Computed values

PET-OMat-S (machine-learned potential) gives Co4FePd (space group P6/mmm) a formation energy per atom of 0.06 eV per atom.
PET-OMAD-S (machine-learned potential) predicts that Ag2GeMgTe4 (space group Ama2) has a formation energy per atom of -0.20 eV per atom.
RPA@r²SCAN predicts that GeGaSbSe (space group P3m1) has a formation energy per atom of -0.27 eV per atom.
WC gives Pt5Ag4 (space group I4/mmm) (remark: doubtful: it includes the strain energy of another functional's geometry) a formation energy per atom of 0.03 eV per atom.
hybrid DFT (HSE06) predicts that Mo3Al4 (space group I4/mmm) has a formation energy per atom of -0.19 eV per atom.
DFT (r2SCAN) predicts that BLiSe2 (space group I-42d) has a formation energy per atom of -0.68 eV per atom.
DFT (r2SCAN) gives AgCuHgSnS4 (space group I-4) a formation energy per atom of -0.35 eV per atom.
DFT (r2SCAN) gives Ag2Al4NiRh (space group Imm2) a formation energy per atom of -0.42 eV per atom.
MACE-MPA-0 (machine-learned potential) gives Ga7P3As4 (space group R3m) a formation energy per atom of -0.38 eV per atom.
hybrid DFT (HSE06) predicts that ordered Mo0.25W0.75Co2 (space group P-4m2) (remark: doubtful: it includes the strain energy of another functional's geometry) has a formation energy per atom of 0.10 eV per atom.
SevenNet-l3i5 (machine-learned potential) gives AlH5Li2 (space group P4/mmm) a formation energy per atom of -0.10 eV per atom.
DFT-PBEsol predicts that Cu3Mg3P4 (space group P-43m) has a formation energy per atom of -0.21 eV per atom.